According to r2SCAN, Ta3Nb2Bi (Cmmm) has a mean separation ⟨d⟩ between tantalum and its 8 closest neighbors of 2.917 angstrom. At the r2SCAN level, orthorhombic ordered W₀.₇₅Mo₀.₂₅Ta₂ (Immm, #71) shows a mean separation ⟨d⟩ between tantalum and its 8 closest neighbors of 2.818 angstrom. At the r2SCAN level, orthorhombic MoNb₂Ta₃ (Cmmm, #65) shows a mean separation ⟨d⟩ between tantalum and its 8 closest neighbors of 2.853 angstrom.